Calculated properties

With PBEsol, we obtain for RaIrPtSe5O (P1) (remark: doubtful: the cell and its end members may not have kept one structure) an energy of mixing from RaIrPtO6 and RaIrPtSe6 in the P312 structure of -40.91 meV/atom.
With r2SCAN+D4, we obtain for a (11$\bar{2}$0)-oriented surface of La-Ag-Zn compound LaAg$_2$Zn (#166) (11.4 Å film) a work function of 3.59 eV.
Calculations on the Ti-Nb-Ru-Al compound Ti$_2$NbRu$_6$Al$_3$ (#164) with r2SCAN+SOC yield a density of states within about 0.4 eV of the Fermi level of 0.663 states/eV per atom.
With PBEsol, we obtain for the Sr-Cu-Au-Sn compound Sr$_2$Cu$_3$AuSn$_4$ (#1) a volume of 22.5 Å³ per atom.
Calculations on Fe3Co2 (P4/mmm) with PBEsol yield a density of states within about 0.2 eV of the Fermi level of 0.616 states/eV per atom, a spin polarisation near the Fermi level of -34.61 % and a largest spin moment on one atom of 2.763 μB.
With HSE06, we obtain for the (100) surface of HgP2 (P43212) (7.9 Å film) an electron affinity of 4.65 eV.
With r2SCAN+SOC, we obtain for a (100)-oriented surface of Ta-Mo compound Ta$_5$Mo$_2$ (#139) (8.1 Å film) a work function of 3.84 eV.
Calculations on CaLa$_2$HfO$_6$ (calcium lanthanum hafnium oxide) (#14) with SevenNet-l3i5 (machine-learned potential) yield a shear modulus (Hill average) of 60.57 GPa, a Young's modulus (Hill average) of 156.7 GPa, a Poisson's ratio (Hill average) of 0.294, a longitudinal speed of sound in a polycrystal of 5.571 km/s, a transverse speed of sound in a polycrystal of 3.010 km/s and an elastic Debye temperature of 408.1 K.
Calculations on neutral hydrogen in an interstitial position (H$_{i}$) in Fe-Ni-Zn compound FeNi$_6$Zn (#123) (32-atom cell) with PBEsol yield a largest shift of a host atom of 0.047 Å.
With PBEsol, we obtain for Mn substituting for In in delafossite AgInO2 (R-3m) (1 in 7) a net spin moment of the cell of 3.926 μB and a largest spin moment on one atom of 3.296 μB.
With rVV10, we obtain for a sheet of HfSn3S5Se3 (Pm) (1 layer) a formation energy of -0.58 eV per atom.
With r2SCAN, we obtain for calcium-site yttrium (Y$_{Ca}$) in rutile-type calcium dichloride (1 in 8) a substitution energy of 1.96 eV.
With WC, we obtain for a (010)-oriented surface of lutetium sesquitelluride (Lu$_2$Te$_3$) (#70) (11.9 Å film) an electron affinity of 4.14 eV.
Calculations on scandium nickel borocarbide (ScNi$_2$B$_2$C) (#139) with SevenNet-0 (machine-learned potential) yield a volume of 10.1 Å³ per atom.
Calculations on SrSbO$_2$Cl (#11) with r2SCAN yield a formation energy of -2.28 eV per atom.
Calculations on CrMo$_2$C$_2$ (chromium molybdenum carbide) (#12) with MACE-MPA-0 (machine-learned potential) yield an elastic constant C44 of 98.76 GPa, a Poisson's ratio (Hill average) of 0.309, a longitudinal speed of sound in a polycrystal of 6.517 km/s, a transverse speed of sound in a polycrystal of 3.426 km/s and an elastic Debye temperature of 515.6 K.